Simulation summary

| compound | space group | case | method | result |
|---|---|---|---|---|
| Ba2FeO6Pt | Fm-3m, cubic | +1.6% biaxial strain in the (110) plane, other dimensions held | DFT-r2SCAN | DOS near EF (about ±0.2 eV) 0.344 states/eV per atom; spin polarisation near the Fermi level -94.27 %; largest single-site spin moment (m_max) 3.967 μB; ΔE vs. the undeformed cell 6.936 meV per atom; average in-plane stress (tensile positive) 5.540 GPa |
| VRh | P4/mmm | -1% uniaxial strain along [100] | HISS | DOS near EF (about ±0.2 eV) 0.724 states/eV per atom; average electron speed at the Fermi level 6.444 10⁵ m/s; ΔE vs. the undeformed cell 1.727 meV per atom; uniaxial stress (tension positive) -4.250 GPa |
| SnTi3 | Pm-3m, cubic | - | DFT-HSE06 | DOS near EF (about ±0.2 eV) 0.838 states/eV per atom |
| Ni3Ti2V | R-3m, rhombohedral | - | DFT-HSE06 | DOS near EF (about ±0.2 eV) 0.817 states/eV per atom |